We ran DFT-PBE on NaV2O5 (Pmmn) and found that its net magnetization is 0.12 μ_B/atom.
We ran TPSS on YLuRu6C4 (P6/mmm) and found that its electronic density of states near the Fermi level (within about 0.4 eV) is 0.443 states/eV per atom.